According to rVV10, Sn2VS2Se4 [#8] has a mean density of states in a window of roughly ±0.2 eV centred on E_F of 0.505 states/eV per atom, a spin polarisation near the Fermi level of 52.45 % and a largest single-site spin moment (m_max) of 0.928 Bohr magnetons.